Computed values

AuAg₄O₄ (space group I4/m, no. 87)
functional: DFT-r2SCAN
reflectance at 450 nm: 34 %
reflectance at 550 nm: 27 %
reflectance at 633 nm: 26 %
reflectance at 650 nm: 26 %